{"formula": "Ti4IrGa", "sg": "C2/m", "xc": "r2SCAN", "absorptive part of the interband relative permittivity at 3 eV": 16, "absorptive part of the interband relative permittivity at 5 eV": 10}
{"formula": "Sr-Au-Sn compound SrAu5Sn2", "sg": "Immm, no. 71", "xc": "r2SCAN", "absorptive part of the interband relative permittivity at 3 eV": 8.3, "absorptive part of the interband relative permittivity at 5 eV": 5.1}
{"formula": "copper magnesium selenide CuMg2Se3", "sg": "P6_3/mcm, no. 193", "xc": "r2SCAN", "absorptive part of the interband relative permittivity at 0.5 eV": 19, "absorptive part of the interband relative permittivity at 0.75 eV": 3.5, "absorptive part of the interband relative permittivity at 1 eV": 1.5, "absorptive part of the interband relative permittivity at 1.25 eV": 1.0, "absorptive part of the interband relative permittivity at 1.5 eV": 0.74, "absorptive part of the interband relative permittivity at 2 eV": 0.94}
{"formula": "Zr-Ti-In compound ZrTi2In4", "sg": "I4/mmm, no. 139", "xc": "r2SCAN", "absorptive part of the interband relative permittivity at 3 eV": 12, "absorptive part of the interband relative permittivity at 5 eV": 16}
{"formula": "calcium lanthanum ruthenium carbide CaLa2RuC4", "sg": "C2/m, no. 12", "xc": "r2SCAN", "absorptive part of the interband relative permittivity at 0.5 eV": 38, "absorptive part of the interband relative permittivity at 0.75 eV": 30, "absorptive part of the interband relative permittivity at 1 eV": 20, "absorptive part of the interband relative permittivity at 1.25 eV": 17, "absorptive part of the interband relative permittivity at 1.5 eV": 15, "absorptive part of the interband relative permittivity at 2 eV": 12}
{"formula": "Ba-Ir-Sn compound BaIrSn", "sg": "C2/m, no. 12", "xc": "r2SCAN", "absorptive part of the interband relative permittivity at 3 eV": 9.9, "absorptive part of the interband relative permittivity at 5 eV": 6.0}
{"formula": "Ti-Nb-Ru compound Ti2Nb5Ru", "sg": "Pbam, no. 55", "xc": "r2SCAN", "absorptive part of the interband relative permittivity at 3 eV": 19, "absorptive part of the interband relative permittivity at 5 eV": 14}
{"formula": "yttrium cobalt silicide YCo3Si2", "sg": "P6/mmm, no. 191", "xc": "r2SCAN", "absorptive part of the interband relative permittivity at 0.5 eV": 76, "absorptive part of the interband relative permittivity at 0.75 eV": 30, "absorptive part of the interband relative permittivity at 1 eV": 28, "absorptive part of the interband relative permittivity at 1.25 eV": 20, "absorptive part of the interband relative permittivity at 1.5 eV": 17, "absorptive part of the interband relative permittivity at 2 eV": 13}